First-principles data

Calculations on the close-packed steps, alternately of type A and type B, between (0001) terraces of Ru (ruthenium metal) in P6<sub>3</sub>/mmc (unreconstructed monatomic steps, vicinal (0 1 -1 12) surface, terrace width 14.0 Å, averaged over the two alternating steps) with RPBE on rescaled PBEsol geometries (remark: the same calculation in r2SCAN+rVV10 missed its lab check; not converged with the slab's thickness or the k-mesh) yield a formation energy per step-edge period of 509 meV and a step line energy of 186.6 meV/Å.